Simulation summary

| Formula | System | Theory | Remark | Result |
|---|---|---|---|---|
| (111) facet of Y2O3 in the bixbyite structure, hydroxylated to 3.1 bridging OH per nm² | O atom (in C5HF6O2; bonded to C, and to Y of the surface; one of 2 alike) of reacted hexafluoroacetylacetone (enol) (split into C5HF6O2 (on Y) and H (on O)), adsorbate coverage of 0.52 per nm² | r2SCAN ΔSCF on r2SCAN+rVV10 geometries | its lab check passed, but had no case like this; other products may be lower | O 1s CLS in the initial-state approximation, relative to the substrate peak 2.53 eV |
| hydroxylated monoclinic HfO2(-111) slab carrying 2.3 terminal OH groups, 2.3 bridging OH groups and 2.3 H2O molecules per square nanometer of surface | O atom (bonded to Ru; accepting an H bond from O) of intact adsorbed RuO4, adsorbate coverage of 0.76 per nm² | r2SCAN ΔSCF on r2SCAN+rVV10 geometries | not checked against measurements; a bond of the surface opens | O 1s CLS in the initial-state approximation, relative to O bonded to Ru in isolated RuO4 molecules -1.52 eV |
| m-zirconia | technetium substituting for zirconium, charge +3, atom: O with 1 Tc at 1.79 Å and 2 Zr at 2.31 to 2.36 Å, 1.8 Å from the defect | r2SCAN ΔSCF | such values missed their lab check | O 1s initial-state CLS vs. the equivalent site in defect-free bulk 2.80 eV |